Computed values

Formula; Space group; System; Method; Remark; Result
low quartz (silicon(IV) oxide); -; oxygen-site vacancy, M_tot = 1 μ_B at q = +1, M_tot = 0 μ_B at q = 0, metastable state at q = +1; HISS; "one charge is never the lowest (negative U); such values missed their lab check"; "relaxation energy in charge state +1, from the equilibrium geometry of charge state 0 1.94 eV; Huang–Rhys factor S for relaxation in charge state +1 from the geometry of charge state 0 45; effective mode energy in charge state +1, one-dimensional +1/0 configuration coordinate 38 meV; relaxation energy in charge state 0, from the equilibrium geometry of charge state +1 2.45 eV; Huang–Rhys factor S for relaxation in charge state 0 from the geometry of charge state +1 41; effective mode energy in charge state 0, one-dimensional +1/0 configuration coordinate 56 meV"
m-hafnium(IV) oxide; -; defect pair of hydrogen in an interstitial position and nitrogen in an interstitial position, M_tot = 1 μ_B at q = -1, M_tot = 0 μ_B at q = -2, metastable state at q = -2; DFT-HSE06; "one charge is never the lowest (negative U); the same atoms are lower as another defect; such values missed their lab check"; "relaxation energy in charge state -1, from the equilibrium geometry of charge state -2 1.56 eV; Huang–Rhys factor S for relaxation in charge state -1 from the geometry of charge state -2 48; effective mode energy in charge state -1, one-dimensional -1/-2 configuration coordinate 29 meV; relaxation energy in charge state -2, from the equilibrium geometry of charge state -1 1.73 eV; Huang–Rhys factor S for relaxation in charge state -2 from the geometry of charge state -1 55; effective mode energy in charge state -2, one-dimensional -1/-2 configuration coordinate 28 meV"
β-Si3N4; P63/m; Ge on N's site, on the N site with 3 Si neighbours at a mean 1.73 Å, net spin 1 μB at charge 0 and 0 μB at charge -1, in a metastable form at charge -1; DFT-r2SCAN; "one charge is never the lowest (negative U); such values missed their lab check"; "relaxation energy in charge state 0, from the equilibrium geometry of charge state -1 0.70 eV; Huang–Rhys factor S for relaxation in charge state 0 from the geometry of charge state -1 8.8; effective mode energy in charge state 0, one-dimensional 0/-1 configuration coordinate 69 meV; relaxation energy in charge state -1, from the equilibrium geometry of charge state 0 0.71 eV; Huang–Rhys factor S for relaxation in charge state -1 from the geometry of charge state 0 8.7; effective mode energy in charge state -1, one-dimensional 0/-1 configuration coordinate 70 meV"
elemental silicon; -; tellurium–vacancy pair, net spin moment: 1 μB for charge +1, 2 μB for charge 0; DFT-r2SCAN; "the spin is unsure; such values missed their lab check"; "relaxation energy in charge state +1, from the equilibrium geometry of charge state 0 0.14 eV; Huang–Rhys factor S for relaxation in charge state +1 from the geometry of charge state 0 11; effective mode energy in charge state +1, one-dimensional +1/0 configuration coordinate 12 meV; relaxation energy in charge state 0, from the equilibrium geometry of charge state +1 0.18 eV; Huang–Rhys factor S for relaxation in charge state 0 from the geometry of charge state +1 14; effective mode energy in charge state 0, one-dimensional +1/0 configuration coordinate 14 meV"
monoclinic indium gallium zinc oxide; P2/m; cobalt replacing gallium, cation-ordered cell, M = 3 μB at charge +1, M = 4 μB at charge 0; DD-r²SCAN; "the spin is unsure; from an extrapolated curve; such values missed their lab check"; "relaxation energy in charge state +1, from the equilibrium geometry of charge state 0 0.77 eV; Huang–Rhys factor S for relaxation in charge state +1 from the geometry of charge state 0 17"
4H-carborundum; P6₃mc; cobalt in an interstitial position, M_tot = 2 μ_B at q = +1, M_tot = 1 μ_B at q = 0, metastable state at q = 0; DD-r²SCAN; "one charge is never the lowest (negative U); such values missed their lab check"; relaxation energy in charge state +1, from the equilibrium geometry of charge state 0 1.14 eV
wurtzite GaN; P63mc; Si on Ga's site next to a vacancy of N, net spin 1 μB at charge +1 and 0 μB at charge 0; DFT-HSE06; "the pair isn't bound at some charges; such values missed their lab check"; "relaxation energy in charge state +1, from the equilibrium geometry of charge state 0 0.95 eV; Huang–Rhys factor S for relaxation in charge state +1 from the geometry of charge state 0 43; effective mode energy in charge state +1, one-dimensional +1/0 configuration coordinate 20 meV; relaxation energy in charge state 0, from the equilibrium geometry of charge state +1 0.78 eV; Huang–Rhys factor S for relaxation in charge state 0 from the geometry of charge state +1 29; effective mode energy in charge state 0, one-dimensional +1/0 configuration coordinate 23 meV"